Simulation summary

c-In₂O₃, interstitial Ca diffusion, path: the lowest for long-range travel, charge +2 by GGA-PBEsol (remark: not checked against measurements) => migration energy 1.30 eV, volume of migration, defined as +∂Em/∂p 5.9 Å³, strain derivative of the migration barrier for biaxial strain in the (001) plane (tensile positive), minimum over orientations -151 meV/%, dE_m/dε for in-plane biaxial strain, (001) plane (ε > 0 in tension, max. over orientations) 30 meV/%, minimum strain derivative of the migration barrier over orientations, uniaxial stress along [110] (tensile strain positive) -125 meV/%, max. dE_m/dε over orientations (uniaxial stress ∥ [110], tensile ε > 0) 63 meV/%
AuAl₂ (space group No. 225), Au-site vacancy by r²SCAN (remark: this method missed its lab check on diffusion in compounds) => migration energy 1.89 eV, activation energy for diffusion (formation + migration), stoichiometric crystal at 300 °C 4.11 eV
rhombohedral LaAlO3 (space group R-3c), H migration by the interstitial mechanism, path: the lowest for long-range travel within one plane, charge -1 by GGA-PBEsol (remark: not checked against measurements) => migration energy 1.02 eV
TiAlN₂ (space group No. 141), interstitial Mo diffusion, ordered alloy by r²SCAN (remark: not checked against measurements; a lower path may be missing) => migration energy for three-dimensional diffusion 2.00 eV, highest saddle-point energy along the Mo diffusion path relative to bulk Mo 11.94 eV
4H-SiC, diffusion of Si-site P via Si vacancies, path: the lowest for long-range travel within one plane, charge +1 by GGA-PBEsol (remark: a change of spin could lower the barrier; not checked against measurements) => migration energy 6.23 eV
cubic Sc2O3 (space group Ia-3), B migration by the vacancy mechanism, path: the lowest for long-range travel, on Sc's site, paired with a vacancy of Sc, charge -3 by r²SCAN (remark: not checked against measurements) => migration energy 2.74 eV
TiAl₃ (space group No. 139), Fe diffusion by exchange with a vacancy, substitutional on the Al site, paired with V_Al by RPBE on r2SCAN geometries (remark: not checked against measurements; an upper bound; activation energies built on it missed their lab check) => Em in the (001) plane 0.86 eV, Em (3D), upper bound 1.16 eV, energy of the highest solute–vacancy exchange transition state above the lowest-energy solute–vacancy pair 0.86 eV
TiSi2 (space group Fddd), Hf migration by the vacancy mechanism, on Ti's site, paired with a vacancy of Ti, axes a < b < c by RPBE on r2SCAN geometries (remark: not checked against measurements; an upper bound; activation energies built on it missed their lab check) => diffusion barrier along [011] 3.71 eV, Em (3D), upper bound 4.16 eV, energy of the highest solute–vacancy exchange transition state above the lowest-energy solute–vacancy pair 3.60 eV
CuAu-I ordered In₀.₅Ga₀.₅As (space group No. 115), interstitial H diffusion, an ordered alloy, path: the lowest for long-range travel along one line, charge +1 by HSE06 (remark: not checked against measurements) => migration energy 0.73 eV
vacant Lu site on the Lu-terminated (100) facet of Al₂Lu in the C15 structure, bulk-truncated surface, most stable termination by RPBE (remark: the same calculation in r2SCAN missed its lab check on pure metals' adatoms; a lower path may exist; this ideal face wouldn't be stable in equilibrium) => diffusion barrier along the faster of two orthogonal surface directions 1.95 eV, slow-axis migration energy (slower of two orthogonal surface axes) 2.45 eV
zinc-blende GaAs (space group F-43m), P migration by the interstitial mechanism, path: the lowest for long-range travel, charge +1 by GGA-PBEsol => migration energy 0.53 eV
ZrAl (space group No. 63), zirconium-on-aluminum-site plus aluminum monovacancy pair by r²SCAN (remark: this method missed its lab check on diffusion in compounds; a lower path may exist; uses lower magnetic states in which it wasn't relaxed) => migration barrier along b 2.41 eV, activation energy for diffusion along b (formation + migration), stoichiometric crystal at 300 °C 5.61 eV